Calculated properties

1. Ge (Ia-3), (110) surface, 9.8 Å film, hydrogen-capped: optB86b-vdW ionization potential (IP) 4.39 eV